First-principles data

Crystal & Space group & System & expt. & Theory & Remark & Result \\
\hline
LiTa$_3$O$_3$ & #221 & - & - & r²SCAN & - & shear modulus 140 GPa; Young's modulus 355 GPa \\
Mg$_{11}$Hg$_4$SnTe$_{16}$ & #21 & spin polarization neglected & - & HSEsol & - & volume 33.9 Å³/atom \\
ilmenite-type ZnGeO$_3$ & #148 & - & - & r2SCAN+rVV10, averaged at 300 K & - & mean hole mass 2.97 mₑ \\
LuCuO$_2$ & #194 & - & - & r²SCAN & - & energy of formation -2.58 eV/atom \\
HfCu$_2$ (11$\bar{2}$2) surface & #191 & - & - & r²SCAN & - & work function 3.97 eV \\
CaSnGe & #63 & - & - & r2SCAN+rVV10 & - & density 4.98 g/cm³; energy above competing phases 119 meV/atom; cohesive energy 3.70 eV/atom; states at Fermi level 0.48 per eV per atom \\
BeHfMnO4 & Pnma, no. 62 & - & - & r2SCAN+U & - & volume 11.2 Å³/atom \\
CuC$_2$NH$_2$Br & #2 & - & - & r2SCAN+D4 & - & energy of formation -0.10 eV/atom \\
La$_5$Y$_3$O$_{12}$ & #199 & oxygen vacancy (V$_\text{O}$) & - & the study of a defect (r2SCAN, against HSE06's band edges) & - & mid-gap formation energy of an O vacancy at the oxygen-poor limit -1.52 eV \\
Ca$_4$Mg$_3$Ag$_2$Cd$_3$As$_8$ & #156 & neutral calcium vacancy (V$_\text{Ca}$), Ca-rich limit & - & r²SCAN & - & defect formation energy 4.98 eV \\
MgPdBr6 & P-31c & - & - & HSE & - & calculated least direct gap 2.11 eV; calculated band gap with spin-orbit coupling 1.83 eV \\
RhBi2 & P21/c & - & RhBi2 (phase not stated): band gap = 0 eV (a metal, no gap) & r2SCAN+rVV10 & - & calculated band gap 0.00 eV \\
Ho$_2$ScHfB$_8$ & #191 & - & - & GGA-PBEsol & 4f moments left out & net moment 0.00 μB/atom \\
Ta$_2$B & #87 & - & Ta2B (C16, I4/mcm): density = 15.18 g/cm³ (X-ray density) & r²SCAN & - & density 15.20 g/cm³; energy above competing phases 24 meV/atom; cohesive energy 7.96 eV/atom; states at Fermi level 0.45 per eV per atom \\
ZnBe$_3$Te$_4$ (21$\bar{3}$0) surface & #186 & - & - & r2SCAN+rVV10 & - & surface energy 0.49 J/m2 \\
Ir$_3$In$_6$Te (100) surface & #42 & - & - & r²SCAN & - & adsorption energy of whole CO2 in r2SCAN -0.34 eV \\